Calculated properties

[PBEsol on HSE06 geometries] α-Al2O3, pair made of La on the Al site and La on the Al site, charge -1, spin 1/2, about C1 symmetry, nucleus: La with 9 O at 2.17 to 3.02 Å, part of the defect, 3.29 Å from the atom with the most spin (remark: hardly checked against measurements for such a metal; the orbital term is left out, and may be large; the isotropic part lacks core polarization): isotropic ¹³⁹La hyperfine coupling a = 327 MHz, axial ¹³⁹La hyperfine coupling b (A∥ = a + 2b) = 25.8 MHz
[DD-PBE0 on HSE06 geometries] hexagonal La2O3, Ni on the La site, charge -1, spin 1, about C3v symmetry, nucleus: La with 7 O at 2.37 to 2.86 Å, 3.94 Å from the atom with the most spin, mean of 6 alike (remark: hardly checked against measurements for such a metal; the isotropic part lacks core polarization): isotropic ¹³⁹La hyperfine coupling a = 2.68 MHz, axial ¹³⁹La hyperfine coupling b (A∥ = a + 2b) = 0.44 MHz
[PBEsol on HSE06 geometries] monoclinic ZrO2 (space group P21/c), Hf on Zr's site next to La on Zr's site, charge 0, spin 1/2, about C1 symmetry, nucleus: La with 7 O at 2.25 to 2.45 Å, part of the defect, 2.38 Å from the atom with the most spin (remark: a lower, rearranged state exists; the isotropic part lacks core polarization): isotropic ¹³⁹La hyperfine coupling a = 90.0 MHz, axial ¹³⁹La hyperfine coupling b (A∥ = a + 2b) = 43.2 MHz
[DD-PBE0 on HSE06 geometries] HfO2 (space group Pca21), pair made of La on the Hf site and F on the O site, charge +1, spin 1/2, on the O site with 3 Hf at a mean 2.10 Å, about C1 symmetry, nucleus: La with 7 O at 2.29 to 2.97 Å and 1 F at 2.46 Å, part of the defect, 2.31 Å from the atom with the most spin (remark: a lower, rearranged state exists; the electron may be partly the host's own; the isotropic part lacks core polarization): isotropic ¹³⁹La hyperfine coupling a = 106 MHz, axial ¹³⁹La hyperfine coupling b (A∥ = a + 2b) = 50.2 MHz